First-principles data

formula; space group; case; functional; remark; result
Ca₄Pt; #10; -; DFT (PBEsol); -; bulk elastic modulus 20 GPa
GaAlAsSb; #26; biaxial ε_∥ = -0.5%, (100) plane; HSE06 hybrid DFT; -; "theoretical minimum direct band gap 0.886 eV; elastic strain energy 0.560 meV per atom; average in-plane stress (σ_xx + σ_yy)/2 (tensile > 0) -0.695 GPa"
BaMnSO; #11; constrained to the BaCoSO lattice; HSE06 hybrid DFT; -; net magnetic moment μ 0.00 μB/atom
CoPtW₂P₄; #164; -; DFT (PBEsol); -; "electronic DOS in a window of about ±0.2 eV centered on the Fermi energy 0.308 states/eV per atom; VRH shear modulus G 108.3 GPa; Hill-averaged Young's modulus 281.4 GPa; elastic modulus C11 331.0 GPa; elastic modulus C12 161.9 GPa; elastic modulus C13 180.5 GPa"
Po₃TeCl₄; #8; -; r2SCAN+D3(BJ)-ATM; -; "m_h* (harmonic average over directions) 1.351 mₑ; energy of mixing ΔE_mix (reference states: PoCl and TeCl, both in space group C2/m) -4.404 meV per atom"
Mg₂Zn₃CdSe₄Te₂; #1; -; HSE06 hybrid DFT; doubtful: it includes the strain energy of another functional's geometry; energy of mixing ΔE_mix (reference states: MgZn₂Se₂Te and MgCd₂Se₂Te, both in space group Cm) 0.533 meV per atom
SrLaN4; C2; -; SCAN+rVV10; -; electronic DOS in a window of about ±0.2 eV centered on the Fermi energy 0.498 states/eV per atom
GaAsSe4; P-42c; -; DFT-LDA; doubtful: it relaxed to a cell whose proportions differ from the given one's by over 8%; volume per atom 27.6 A^3/atom